Simulation summary

antiperovskite Mg3NAs by rSCAN => V/N 15 Å^3/atom
Sr3BN3 [P4/mmm], on the lattice of Ca3BN3 by r2SCAN0 => calculated minimum direct band gap 2.305 eV
IrNbP [P-62m, hexagonal] by WC => calculated Eg 0.0 eV
ordered W0.75Mo0.25 [Cmmm, orthorhombic] by GGA-PBEsol => mean density of states in a window of roughly ±0.2 eV centred on EF 0.493 states/eV per atom